Relaxed structures from a DFT study of Sn on Ga's site at the As core of the 30° Shockley partial in GaAs (F-43m)

They can include metastable forms and reference structures, such as a clean host or a free molecule. Learned potentials proposed many of the starting structures, and made any amorphous part.

The defect in the dipole's cell (As288Ga287Sn, net moment 1 μB), relaxed in r2SCAN:
576
Lattice="21.4436 -19.6645 0.9696 20.3312 19.6645 -0.8532 0 0 16.0337" pbc="T T T"
As 12.512 9.442 -0.36
Ga 28.724 10.224 -0.288
As 17.204 6.134 -0.177
As 24.155 6.123 -0.15
Ga 26.46 6.936 -0.205
As 19.492 9.396 -0.162
As 26.428 9.388 -0.21
Ga 14.846 10.237 -0.23
Ga 21.808 10.207 -0.157
As 14.864 12.692 -0.207
Ga 24.114 13.473 -0.152
As 21.921 2.851 -0.065
Ga 17.28 3.682 -0.105
Ga 24.224 3.671 -0.094
Ga 19.524 6.943 -0.147
As 21.805 12.66 -0.123
Ga 17.195 13.497 -0.133
As 24.131 15.925 -0.078
As 17.254 15.95 -0.049
Ga 19.583 16.78 -0.022
As 19.729 -0.416 0.075
Ga 15.22 0.408 0.072
Ga 22.03 0.399 0.051
As 17.564 -3.687 0.22
Ga 26.861 -2.855 0.237
As 12.976 -0.471 0.161
Ga 12.993 -2.929 0.296
As 31.643 -3.582 0.394
Ga 10.729 -6.301 0.471
Ga 31.623 -6.062 0.493
As 10.756 -3.891 0.478
As 8.393 -7.008 0.594
Ga 6.095 -2.919 0.725
Ga 33.999 -2.805 0.859
As 6.128 -0.453 0.877
Ga 3.894 0.434 0.962
As 41.222 -0.422 1.093
Ga 38.932 0.412 1.155
As 4.18 2.879 1.193
Ga 6.531 3.678 1.239
As 34.16 -0.363 1.276
As 6.64 6.139 1.343
Ga 34.486 3.748 1.502
As 34.525 6.19 1.533
Ga 8.978 6.962 1.55
Ga 11.331 10.265 1.619
As 32.188 2.996 1.673
As 13.707 6.133 1.73
Ga 29.909 6.996 1.67
As 29.892 9.435 1.693
As 9.594 -0.61 1.778
As 27.624 6.135 1.79
Ga 16.031 6.954 1.813
As 16.01 9.409 1.787
As 22.965 9.39 1.843
Ga 18.334 10.218 1.841
Ga 25.274 10.201 1.804
As 25.266 12.652 1.834
As 11.626 2.726 1.877
As 18.448 2.858 1.927
As 25.385 2.856 1.913
Ga 13.866 3.679 1.88
Ga 20.757 3.672 1.928
Ga 27.681 3.679 1.85
As 20.686 6.124 1.866
Ga 22.998 6.937 1.855
As 18.343 12.673 1.874
Ga 20.662 13.489 1.892
As 30.041 -0.407 1.954
Ga 25.522 0.404 2.012
As 20.709 15.943 1.974
Ga 23.024 16.773 1.956
As 16.287 -0.42 2.13
As 23.222 -0.42 2.053
Ga 11.821 0.318 2.149
Ga 18.584 0.409 2.081
As 18.722 -16.789 2.203
Ga 21.031 -15.957 2.167
As 21.103 -13.502 2.243
Ga 23.423 -12.684 2.25
As 21.045 -3.686 2.195
Ga 16.412 -2.873 2.227
Ga 23.357 -2.87 2.194
Ga 16.497 -12.67 2.308
As 16.502 -10.221 2.334
As 23.448 -10.228 2.282
Ga 18.81 -9.406 2.288
Ga 25.772 -9.412 2.324
As 18.79 -6.954 2.276
As 25.767 -6.956 2.303
Ga 21.102 -6.138 2.257
As 14.121 -3.712 2.319
As 28.051 -3.675 2.284
Ga 30.372 -2.819 2.32
Ga 14.159 -6.163 2.356
Ga 28.091 -6.129 2.375
Ga 9.56 -3.003 2.412
Ga 32.168 0.656 2.375
As 30.445 -10.233 2.483
Ga 11.876 -9.44 2.465
As 11.862 -6.997 2.496
As 32.795 -6.926 2.535
Ga 7.238 -6.206 2.616
As 7.258 -3.763 2.671
Ga 7.498 0.416 2.743
Ga 35.138 -6.144 2.757
As 35.19 -3.688 2.842
Ga 37.546 -2.887 2.935
As 2.825 -0.427 2.972
Ga 0.542 0.42 3.032
As 37.787 -0.435 3.142
Ga 35.504 0.368 3.24
As 7.816 2.835 3.21
As 35.612 2.857 3.456
As 10.173 6.064 3.574
Ga 33.378 6.99 3.558
As 12.498 9.408 3.649
Ga 10.204 3.572 3.651
Ga 31.082 3.847 3.687
As 31.05 6.262 3.678
Ga 12.499 6.933 3.702
Ga 28.739 10.22 3.719
As 28.841 2.861 3.842
As 17.204 6.128 3.834
Ga 26.468 6.947 3.8
As 19.497 9.398 3.847
As 26.434 9.398 3.797
Ga 14.831 10.223 3.778
As 14.848 12.685 3.805
As 15.003 2.849 3.916
As 21.925 2.854 3.943
Ga 17.309 3.674 3.936
Ga 24.226 3.672 3.913
As 24.163 6.125 3.857
Ga 19.522 6.943 3.864
Ga 21.814 10.213 3.852
As 21.821 12.669 3.883
Ga 17.18 13.49 3.881
Ga 24.134 13.488 3.855
As 24.184 15.947 3.926
Ga 22.066 0.403 4.049
Ga 28.913 0.381 3.98
As 17.233 15.945 3.972
Ga 19.56 16.775 3.992
As 19.773 -0.419 4.075
As 26.628 -0.42 4.059
Ga 15.084 0.399 4.115
As 22.167 -16.783 4.167
Ga 17.572 -15.964 4.225
Ga 24.492 -15.953 4.175
As 17.581 -3.692 4.227
As 24.531 -3.691 4.221
Ga 19.882 -2.87 4.191
As 17.637 -13.505 4.294
As 24.583 -13.498 4.255
Ga 19.946 -12.683 4.257
Ga 26.919 -12.687 4.312
As 19.964 -10.227 4.288
As 26.95 -10.224 4.34
Ga 22.28 -9.41 4.283
As 15.329 -6.967 4.345
As 22.265 -6.956 4.269
Ga 17.632 -6.144 4.283
Ga 24.585 -6.144 4.292
Ga 12.959 -2.92 4.333
Ga 26.848 -2.863 4.253
As 12.774 -0.484 4.259
As 13.049 -10.239 4.436
Ga 15.349 -9.414 4.35
As 29.296 -6.923 4.407
As 31.659 -3.58 4.399
Ga 29.28 -9.393 4.459
Ga 10.672 -6.144 4.489
Ga 31.629 -6.061 4.5
As 10.642 -3.665 4.505
As 8.387 -6.998 4.605
Ga 6.173 -2.902 4.717
As 6.418 -0.437 4.812
Ga 34.039 -2.843 4.852
Ga 4.09 0.417 4.928
Ga 32.254 0.651 4.858
As 41.146 -0.425 5.123
Ga 38.86 0.415 5.199
As 4.253 2.875 5.178
Ga 6.608 3.676 5.22
As 34.377 -0.43 5.271
As 6.649 6.138 5.346
Ga 34.504 3.754 5.479
As 34.532 6.194 5.541
Ga 8.991 6.927 5.539
As 32.224 2.976 5.635
Ga 11.328 10.258 5.623
As 13.683 6.113 5.739
Ga 29.904 7.003 5.709
As 29.891 9.439 5.714
As 11.404 2.777 5.753
Ga 13.741 3.65 5.847
Ga 27.673 3.683 5.829
As 27.619 6.138 5.799
Ga 16.016 6.937 5.818
As 16.001 9.396 5.792
Ga 18.328 10.209 5.846
Ga 25.273 10.197 5.814
As 25.26 12.646 5.848
As 30.243 -0.349 5.948
As 25.379 2.857 5.923
Ga 20.774 3.673 5.946
As 20.69 6.124 5.874
Ga 23 6.937 5.861
As 22.965 9.388 5.852
As 18.344 12.665 5.878
Ga 20.664 13.486 5.895
Ga 23.033 16.781 5.946
As 18.473 2.854 5.952
As 20.717 15.942 5.97
As 16.32 -0.428 6.088
As 23.196 -0.422 6.081
Ga 18.61 0.404 6.06
Ga 25.484 0.404 6.05
As 18.706 -16.787 6.216
Ga 21.019 -15.954 6.18
As 21.042 -3.687 6.21
Ga 16.421 -2.88 6.225
Ga 23.352 -2.872 6.206
As 21.099 -13.499 6.252
Ga 16.501 -12.666 6.313
Ga 23.419 -12.675 6.257
As 16.503 -10.218 6.347
As 23.448 -10.219 6.29
Ga 18.81 -9.404 6.299
Ga 25.775 -9.406 6.332
As 18.788 -6.952 6.29
As 25.775 -6.947 6.31
Ga 21.099 -6.139 6.269
As 14.134 -3.729 6.313
As 28.074 -3.654 6.289
Ga 30.4 -2.781 6.318
Ga 11.637 0.374 6.3
Ga 11.877 -9.445 6.442
As 11.867 -7.005 6.439
Ga 14.168 -6.177 6.359
Ga 28.102 -6.114 6.382
As 30.452 -10.259 6.481
As 32.789 -6.931 6.544
Ga 7.23 -6.214 6.633
Ga 9.527 -3.01 6.629
As 7.228 -3.774 6.712
Ga 35.129 -6.146 6.776
As 35.173 -3.688 6.877
As 2.868 -0.416 6.903
Ga 7.353 0.437 6.941
Ga 37.523 -2.878 6.955
Ga 0.577 0.421 6.982
As 37.7 -0.419 7.196
As 9.518 -0.617 7.263
Ga 35.406 0.445 7.331
As 7.76 2.858 7.26
As 35.589 2.902 7.475
As 10.155 6.083 7.594
Ga 33.371 6.994 7.565
Ga 10.151 3.601 7.653
Ga 31.085 3.729 7.674
As 31.07 6.181 7.677
Ga 12.489 6.935 7.709
As 12.495 9.408 7.656
Ga 28.726 10.222 7.729
As 28.814 2.886 7.84
As 17.201 6.133 7.84
Ga 26.461 6.936 7.812
As 26.429 9.387 7.807
Ga 14.831 10.216 7.784
As 14.855 12.676 7.81
Ga 29.001 0.442 7.913
As 14.956 2.852 7.884
Ga 17.271 3.682 7.919
Ga 24.23 3.671 7.927
As 24.156 6.123 7.868
Ga 19.521 6.942 7.87
As 19.491 9.395 7.855
Ga 21.808 10.207 7.86
As 21.806 12.661 7.893
Ga 17.187 13.487 7.883
Ga 24.116 13.476 7.864
As 24.137 15.93 7.936
As 26.701 -0.406 8.035
As 21.929 2.85 7.961
As 17.249 15.943 7.967
Ga 19.579 16.776 7.991
As 19.734 -0.419 8.098
Ga 15.221 0.412 8.09
Ga 22.034 0.398 8.072
As 22.187 -16.783 8.157
Ga 17.564 -15.958 8.237
Ga 24.519 -15.955 8.158
As 17.568 -3.689 8.243
As 24.542 -3.682 8.226
Ga 19.872 -2.87 8.204
As 12.975 -0.459 8.188
As 17.635 -13.501 8.304
As 24.585 -13.499 8.252
Ga 19.944 -12.679 8.265
Ga 26.92 -12.693 8.313
As 19.966 -10.224 8.296
As 26.95 -10.228 8.345
Ga 22.281 -9.406 8.291
As 22.271 -6.952 8.276
Ga 17.622 -6.142 8.296
Ga 24.591 -6.137 8.297
Ga 12.991 -2.922 8.321
Ga 26.86 -2.852 8.252
As 13.029 -10.221 8.447
Ga 15.339 -9.417 8.363
As 15.318 -6.968 8.363
As 29.293 -6.933 8.412
As 31.642 -3.584 8.41
Ga 29.282 -9.408 8.456
Ga 10.732 -6.306 8.489
Ga 31.622 -6.065 8.509
As 10.759 -3.897 8.5
As 8.395 -7.01 8.61
Ga 6.1 -2.902 8.732
Ga 33.998 -2.806 8.876
As 6.135 -0.427 8.866
Ga 3.896 0.443 8.971
As 41.216 -0.425 9.104
Ga 38.928 0.411 9.168
As 4.207 2.887 9.198
Ga 6.57 3.691 9.249
As 34.16 -0.365 9.293
As 6.631 6.148 9.367
Ga 34.485 3.748 9.519
As 34.525 6.19 9.55
Ga 8.976 6.938 9.554
Ga 11.327 10.258 9.631
As 11.422 2.81 9.731
As 32.187 2.995 9.691
As 13.691 6.131 9.742
Ga 29.91 6.996 9.688
As 29.893 9.436 9.711
As 9.58 -0.623 9.788
Ga 13.742 3.674 9.843
As 27.625 6.135 9.808
Ga 16.02 6.946 9.827
As 16.002 9.402 9.803
Ga 25.273 10.2 9.82
As 25.264 12.651 9.849
As 18.44 2.856 9.945
As 25.39 2.856 9.933
Ga 20.753 3.671 9.947
Ga 27.685 3.679 9.869
As 20.685 6.123 9.882
Ga 22.997 6.936 9.871
As 22.964 9.388 9.86
Ga 18.328 10.213 9.856
As 18.339 12.669 9.89
Ga 20.659 13.486 9.908
As 30.042 -0.406 9.971
Ga 25.524 0.404 10.03
As 20.705 15.941 9.988
Ga 23.019 16.771 9.967
As 23.225 -0.421 10.073
Ga 11.763 0.395 10.117
Ga 18.581 0.407 10.1
As 18.713 -16.789 10.211
Ga 21.018 -15.955 10.167
As 21.048 -3.687 10.214
Ga 16.412 -2.868 10.246
Ga 23.359 -2.871 10.212
As 16.282 -0.415 10.15
As 21.1 -13.501 10.255
Ga 16.497 -12.672 10.325
Ga 23.419 -12.679 10.26
As 23.445 -10.223 10.295
Ga 18.811 -9.407 10.305
Ga 25.768 -9.408 10.335
As 18.792 -6.955 10.294
As 25.765 -6.952 10.316
Ga 21.103 -6.139 10.275
As 14.12 -3.706 10.338
As 28.05 -3.672 10.297
Ga 30.372 -2.818 10.335
As 16.504 -10.223 10.353
Ga 14.158 -6.16 10.376
Ga 28.089 -6.125 10.385
Ga 9.556 -3.012 10.431
Ga 32.169 0.656 10.392
As 30.446 -10.251 10.491
Ga 11.877 -9.44 10.485
As 11.863 -6.997 10.517
As 32.793 -6.931 10.549
Ga 7.236 -6.207 10.628
As 7.251 -3.764 10.68
Ga 35.135 -6.148 10.772
Ga 7.484 0.412 10.753
As 35.189 -3.691 10.857
Ga 37.545 -2.889 10.951
As 2.818 -0.429 10.975
Ga 0.535 0.418 11.039
As 37.788 -0.436 11.158
As 7.77 2.831 11.247
Ga 35.506 0.367 11.257
As 35.612 2.856 11.472
Ga 10.14 3.601 11.637
As 10.16 6.085 11.595
Ga 33.379 6.99 11.576
Ga 31.084 3.848 11.706
As 31.051 6.262 11.696
Ga 12.494 6.938 11.716
As 12.495 9.411 11.665
Ga 28.738 10.224 11.735
As 17.196 6.126 11.847
Ga 26.468 6.948 11.817
As 26.434 9.399 11.814
Ga 14.829 10.223 11.795
As 14.847 12.685 11.822
As 14.929 2.858 11.893
As 28.844 2.861 11.861
Ga 17.259 3.671 11.928
Ga 24.225 3.672 11.93
As 24.163 6.125 11.873
Ga 19.518 6.939 11.879
As 19.492 9.393 11.862
Ga 21.809 10.208 11.867
As 21.815 12.664 11.899
Ga 17.18 13.49 11.897
Ga 24.128 13.481 11.871
As 24.171 15.938 11.94
Ga 28.915 0.381 11.998
As 21.925 2.853 11.958
As 17.232 15.945 11.988
Ga 19.56 16.774 12.008
As 19.771 -0.419 12.092
As 26.63 -0.421 12.077
Ga 15.058 0.411 12.124
Ga 22.065 0.402 12.066
As 22.144 -16.784 12.162
Ga 17.572 -15.964 12.24
Ga 24.457 -15.947 12.154
As 17.581 -3.691 12.244
As 24.533 -3.691 12.239
Ga 19.883 -2.87 12.208
As 12.733 -0.436 12.239
As 17.638 -13.507 12.311
As 24.572 -13.493 12.265
Ga 19.946 -12.684 12.272
Ga 26.903 -12.672 12.324
As 19.965 -10.228 12.305
Ga 22.28 -9.41 12.3
As 22.267 -6.956 12.287
Ga 17.633 -6.143 12.3
Ga 24.586 -6.144 12.308
Ga 12.941 -2.886 12.33
Ga 26.85 -2.864 12.27
As 26.944 -10.212 12.352
Ga 15.35 -9.415 12.368
As 15.331 -6.967 12.362
As 29.294 -6.914 12.414
As 31.66 -3.578 12.414
As 13.05 -10.24 12.455
Ga 29.274 -9.381 12.457
Ga 10.671 -6.139 12.508
Ga 31.629 -6.059 12.513
As 10.636 -3.658 12.525
As 8.385 -6.993 12.62
Ga 6.158 -2.921 12.726
As 6.388 -0.464 12.806
Ga 34.04 -2.841 12.868
Ga 4.068 0.411 12.935
Ga 32.256 0.651 12.876
As 41.149 -0.425 13.139
Ga 38.862 0.414 13.214
As 4.163 2.873 13.163
Ga 6.478 3.69 13.177
As 34.38 -0.429 13.288
As 6.628 6.147 13.354
Ga 34.509 3.753 13.498
Ga 8.96 6.981 13.521
As 34.534 6.193 13.558
Ga 11.329 10.268 13.637
As 11.398 2.786 13.727
As 32.228 2.976 13.654
Ga 29.904 7.005 13.726
As 29.891 9.442 13.73
Ga 27.673 3.684 13.846
As 13.688 6.124 13.752
As 27.619 6.139 13.816
Ga 16.022 6.941 13.835
As 16.003 9.4 13.81
Ga 25.272 10.198 13.83
As 18.45 2.856 13.945
As 25.379 2.856 13.94
Ga 13.734 3.663 13.871
As 20.687 6.123 13.889
Ga 22.998 6.935 13.877
As 22.963 9.387 13.867
Ga 18.33 10.21 13.863
As 25.259 12.647 13.864
As 18.345 12.666 13.895
Ga 20.664 13.486 13.912
As 30.245 -0.349 13.966
Ga 20.759 3.671 13.951
As 20.716 15.942 13.988
Ga 23.031 16.777 13.964
As 16.307 -0.422 14.093
As 23.196 -0.423 14.098
Ga 18.599 0.407 14.069
Ga 25.485 0.403 14.067
As 18.706 -16.787 14.231
Ga 21.018 -15.955 14.191
As 21.042 -3.688 14.227
Ga 16.414 -2.875 14.236
Ga 23.353 -2.873 14.223
As 21.097 -13.5 14.269
Ga 16.503 -12.667 14.331
Ga 23.416 -12.676 14.273
As 23.448 -10.22 14.307
Ga 18.812 -9.406 14.316
Ga 25.774 -9.403 14.35
As 18.789 -6.954 14.307
As 25.775 -6.945 14.327
Ga 21.1 -6.14 14.286
As 14.124 -3.716 14.31
As 28.075 -3.654 14.305
Ga 30.402 -2.781 14.335
Ga 11.624 0.383 14.315
As 16.505 -10.219 14.364
Ga 14.164 -6.167 14.367
Ga 28.103 -6.114 14.396
As 30.439 -10.219 14.484
Ga 11.877 -9.443 14.459
As 11.866 -7.002 14.456
As 32.791 -6.923 14.559
Ga 7.23 -6.21 14.649
Ga 9.521 -2.99 14.649
As 7.223 -3.769 14.728
Ga 35.132 -6.141 14.792
As 35.175 -3.684 14.893
As 2.867 -0.42 14.923
Ga 7.279 0.381 14.943
Ga 37.526 -2.875 14.972
Ga 0.577 0.42 15.002
As 37.704 -0.417 15.215
As 7.515 2.802 15.19
As 9.496 -0.589 15.286
Ga 35.409 0.445 15.348
As 35.596 2.902 15.495
As 10.17 6.25 15.575
Ga 33.371 6.994 15.582
Ga 31.085 3.729 15.69
As 31.07 6.181 15.693
Ga 12.535 6.979 15.725
Sn 10.04 3.597 15.829
Ga 29.001 0.441 15.93
As 14.971 2.851 15.898
As 28.814 2.885 15.857
As 26.701 -0.408 16.052
As 22.175 -16.784 16.177
Ga 24.498 -15.955 16.18
As 24.542 -3.684 16.244
Ga 19.868 -2.868 16.218
Ga 17.573 -15.958 16.258
As 17.637 -13.502 16.323
As 24.581 -13.5 16.271
Ga 19.947 -12.682 16.285
Ga 26.915 -12.691 16.333
As 19.968 -10.226 16.314
Ga 22.284 -9.408 16.31
As 22.272 -6.954 16.295
Ga 17.621 -6.141 16.309
Ga 24.592 -6.138 16.316
As 26.949 -10.227 16.364
Ga 15.338 -9.414 16.377
As 15.315 -6.963 16.372
As 29.292 -6.927 16.431
As 13.029 -10.221 16.463
Ga 29.278 -9.398 16.477
